Simulation summary

Within GW (G0W0@PBEsol), BSb in F-43m is found to have a theoretical smallest direct gap of 3.309 eV.
Within PBE, trigonal Rb₂PtC₂ in P3̄m1, #164 (in the unit cell of Cs₂PtC₂) is found to have a theoretical smallest direct gap of 0.937 eV.
Within PBE, monoclinic ScIn₂GaN₄ in Cm, #8 (-0.5% (001) biaxial strain) is found to have a theoretical smallest direct gap of 1.076 eV.
Within HSE06, h-BaTiO₃ is found to have a theoretical smallest direct gap of 3.291 eV. When BaTiO3 (tetragonal, P4mm) is measured, the smallest direct gap is 3.05 eV (single crystal, 298 K, from k^2 extrapolation, optical absorption edge).